crystal	space group	case	theory	remark	surface energy [J/m2]
Ni-Rh-In compound Ni₉Rh₄In₃	P-43m, No. 215	(111) surface	r²SCAN	-	1.8
calcium silver fluoride CaAgF₄	I4/mcm, No. 140	(110) surface	r²SCAN	may be polar	0.7
neodymium chromium oxide NdCrO₃	Pnma, No. 62	(001) surface	r2SCAN+U	-	1.8
strontium ruthenium oxide Sr₂Ru₂O₇	Fd-3m, No. 227	(331) surface	r²SCAN	-	1.1
La₂SbTe₂(310) surface	Ibam, No. 72	-	r2SCAN+rVV10	-	0.6
CuMnFeO4	P4122	(112) surface	r²SCAN	-	1.2
LiFe2Ga4	I4/mmm	(110) surface	r²SCAN	-	1.1
nickel palladium oxide NiPdO₃	Cmmm, No. 65	(310) surface	r²SCAN	perhaps lowered by a distortion	1.1